At the DD-r2SCANH with spin-orbit coupling level, Ba2LuNbO6 [C2/m] shows an offset of the lowest direct gap above the band gap computed with DD-r²SCANH of 0.00 eV. At the DD-r2SCANH with spin-orbit coupling level, CaZrO₃ (calcium zirconate) [R3c] shows an offset of the lowest direct gap above the band gap computed with DD-r²SCANH of 0.10 eV. At the DD-r2SCANH with spin-orbit coupling level, CaSn(BO₃)₂ [P3̄1c] shows an offset of the lowest direct gap above the band gap computed with DD-r²SCANH of 0.34 eV. At the DD-r2SCANH with spin-orbit coupling level, Rb₂Li₂SnO₄ [P1̄] shows an offset of the lowest direct gap above the band gap computed with DD-r²SCANH of 0.00 eV. At the DD-r2SCANH with spin-orbit coupling level, LiAuCl₂ [R3̄m] shows an offset of the lowest direct gap above the band gap computed with DD-r²SCANH of 0.57 eV. At the DD-r2SCANH with spin-orbit coupling level, BaCu2ThTe4 [C2/m] shows an offset of the lowest direct gap above the band gap computed with DD-r²SCANH of 0.27 eV. At the DD-r2SCANH with spin-orbit coupling level, RbKMg₂F₆ [Fm3̄m] shows an offset of the lowest direct gap above the band gap computed with DD-r²SCANH of 0.00 eV. At the DD-r2SCANH with spin-orbit coupling level, KGe2N3 [Cmc21] shows an offset of the lowest direct gap above the band gap computed with DD-r²SCANH of 0.00 eV. At the DD-r2SCANH level, alpha-boron oxide [P3₁21] shows an offset of the lowest direct gap above the band gap computed with DD-r²SCANH of 0.27 eV. At the DD-r2SCANH with spin-orbit coupling level, Hg₂ScAlF₆ [Fm3̄m] shows an offset of the lowest direct gap above the band gap computed with DD-r²SCANH of 0.10 eV. At the DD-r2SCANH with spin-orbit coupling level, Ba3SiO3 [I-42m] shows an offset of the lowest direct gap above the band gap computed with DD-r²SCANH of 0.00 eV. At the DD-r2SCANH with spin-orbit coupling level, bismoclite (bismuth oxychloride) shows an offset of the lowest direct gap above the band gap computed with DD-r²SCANH of 0.50 eV.